## CrPdAs (Pnma), (001) surface, 11.3 Å film
MACE-MPA-0 (machine-learned potential) results
surface energy per unit area: 0.96 J m⁻²

## La3IrPt (C2/m), (100) surface, 14.2 Å thick film
r²SCAN+SOC results
remark: doubtful: it includes the strain energy of another functional's geometry
surface energy per unit area: 0.79 J m⁻²

## NbMoO4 (I-4m2), (100) surface, 4.0 Å thick film
PET-OMAD-S (machine-learned potential) results
surface energy per unit area: 1.00 J m⁻²

## Ni3GeSi2 (P21/m), (001) surface, 7.9 Å film
rev-vdW-DF2 results
remark: doubtful: it includes the strain energy of another functional's geometry
surface energy per unit area: 1.92 J m⁻²

## TaCo4Ga3 (I4/mmm), (100) surface, 4.1 Å thick film
HSE06 results
remark: doubtful: it includes the strain energy of another functional's geometry
surface energy per unit area: 1.61 J m⁻²

## CoPtCu2 (P4mm), (110) surface, 5.6 Å thick film
MACE-MPA-0 (machine-learned potential) results
surface energy per unit area: 1.68 J m⁻²

## PtAg3 (I4/mmm), (100) surface, 4.0 Å thick film
r²SCAN+SOC results
surface energy per unit area: 1.24 J m⁻²

## Pb4CdS5 (I4/m), (001) surface, 5.9 Å thick film
r²SCAN+rVV10 results
surface energy per unit area: 0.29 J m⁻²

## La2SbO2 (I4/mmm), (100) surface, 8.0 Å thick film
r²SCAN results
surface energy per unit area: 0.87 J m⁻²

## D019 MoIr3, (0001) surface, 4.4 Å thick film
r²SCAN results
surface energy per unit area: 2.64 J m⁻²

## Al3B2As5 (I-4m2), (100) surface, 3.7 Å thick film
LDA results
remark: doubtful: it includes the strain energy of another functional's geometry
surface energy per unit area: 0.79 J m⁻²

## ScGeSe (P4/nmm), (100) surface, 5.5 Å thick film
N12 results
remark: doubtful: it includes the strain energy of another functional's geometry
surface energy per unit area: 1.14 J m⁻²